{"compound": "SnGeSb2Te5", "space_group": "No. 8", "method": "r2SCAN", "volume [Å³/atom]": 33}
{"compound": "In2AlNP2", "space_group": "P3m1", "system": "(11-20) surface, 3.8 Å film", "method": "RPBE", "electron affinity [eV]": 3.6}